[DFT-r2SCAN] EuB4O7 (P1): formation energy per atom = -2.72 eV/atom
[DFT-PBE] Ni5CuP (P4/mmm): total magnetic moment per atom = 0.00 μB/atom
[DFT-PBE] LiSbS2 (Pnma): mean atomic volume = 22.8 Å^3/atom
[DFT-r2SCAN] YCo4Ni (P-6m2): mean atomic volume = 13.7 Å^3/atom
[DFT-HSE06] TlCu2NbS4 (P2): computed smallest direct band-gap energy Eg,dir = 2.84 eV, bandgap calculated with spin–orbit coupling (SOC) = 2.43 eV
[DFT-r2SCAN] GaNbMoO7 (R3): mean atomic volume = 19.1 Å^3/atom
[DFT-PBE] CeCoB4 (Cmmm): mean atomic volume = 9.9 Å^3/atom
[DFT-r2SCAN] ScZnSi (Pnma): formation energy per atom = -0.59 eV/atom
[DFT-r2SCAN] CsRbAt2 (I41/amd): mean atomic volume = 58.9 Å^3/atom
[DFT-PBE] SmRhTe (F-43m): formation energy per atom = -1.09 eV/atom
[r2SCAN+U] FeCO3 (C2/c): ρ_calc = 3.93 g cm⁻³, decomposition energy (negative if stable) = -100 meV per atom [expt.: FeCO3 (siderite, R-3c): density 3.96 g/cm³ (pure FeCO3)]
[r2SCAN+U] CrSi2O6 (C2): ρ_calc = 2.86 g cm⁻³, decomposition energy (negative if stable) = 115 meV per atom
[DFT-r2SCAN] TiPdAl (P63/mmc): mean atomic volume = 15.3 Å^3/atom
[r2SCAN+rVV10] CuGa2I7 (P1): total magnetic moment per atom = 0.00 μB/atom
[HSEsol] LuCuS2 (P63mc): formation energy per atom = -1.58 eV/atom
[derived from the RPA on formation and cohesion (on PBEsol's orbitals)] B2 MgAu (Pm-3m): formation energy per magnesium atom in the random phase approximation = -1.19 eV
[DFT-PBE] Cs2Au3S2I (R-3m): formation energy per atom = -0.77 eV/atom
[r2SCAN+D3] trigonal Se (P3121): formation energy per atom = 0.00 eV/atom [expt.: Se (amorphous): formation enthalpy 5 kJ/mol (relative to trigonal Se)]
[r2SCAN+rVV10] Ga(OCN)3 (Cm): total magnetic moment per atom = 0.00 μB/atom
[r2SCAN+rVV10] HfSiTe4 (Cmc21): ρ_calc = 6.84 g cm⁻³, decomposition energy (negative if stable) = 30 meV per atom, cohesive energy = 4.09 eV/atom
[DFT-r2SCAN] CaLaCu (P21/m): formation energy per atom = -0.05 eV/atom
[DFT-PBE] TbAsO4 (I41/amd): ρ_calc = 6.03 g cm⁻³, decomposition energy (negative if stable) = -220 meV per atom
[DFT-PBE] La2O2Se (Amm2): computed smallest direct band-gap energy Eg,dir = 1.59 eV
[r2SCAN+rVV10] TlSb4F13 (I-4): ρ_calc = 5.44 g cm⁻³, decomposition energy (negative if stable) = -11 meV per atom, cohesive energy = 3.87 eV/atom